Simulation summary

PET-OMat-S (machine-learned potential) run on SrLaAuGa (F-43m) finished: longitudinal sound velocity vl (polycrystalline) = 3.152 km s⁻¹, vt (polycrystal) = 1.588 km s⁻¹, Debye temperature derived from elastic moduli = 174.8 K
PBEsol run on O6 Pb1 Sr2 Zr1 (R3) finished: ΔHf = -2.58 eV atom⁻¹
PBEsol run on B4 Mo2 Ti1 (Immm) finished: DOS within ~0.2 eV of EF = 0.363 states/eV per atom, shear modulus (VRH average) = 227.1 GPa, E_VRH = 546.3 GPa, Voigt-Reuss-Hill Poisson ratio ν_VRH = 0.203, longitudinal sound velocity vl (polycrystalline) = 9.225 km s⁻¹, vt (polycrystal) = 5.632 km s⁻¹
r2SCAN run on Ta2Pd (I4/mcm) finished: room-temperature resistivity = 67.7 μΩ-cm
PBEsol run on H8 Pd1 Pt1 Sr2 (C2/m) finished: static relative permittivity = 12.4
r2SCAN run on Cl2 H1 Na1 (Pnnm) finished: max. Γ phonon freq. (computed cell) = 1011 cm^-1
HSE06 run on H2 Mg2 Te1 (I4/mmm) finished: theoretical E_gap = 0.00 eV
PBEsol run on Ge4 Pb3 Si1 (Amm2) finished: bulk modulus B = 47 GPa
PBEsol run on InGaAl2P4 (P-42m) finished: average volume per atom = 21.5 Å³ per atom
PBEsol run on Cu2 O1 (Fd3̄m) finished: ΔHf = -0.15 eV atom⁻¹; vs experiment: Cu2 O1 (Pn-3m): formation enthalpy = -169 kJ/mol, or -0.584 eV/atom (298 K)
HSE06 run on Hf1 N4 Nb1 Zr2 (I4/mmm) finished: DOS within ~0.2 eV of EF = 0.336 states/eV per atom
MACE-MPA-0 (machine-learned potential) run on Cd1 Cl6 Cs1 Tl1 (P312), (0001) plane strained biaxially by -0.75% finished: average volume per atom = 37.1 Å³ per atom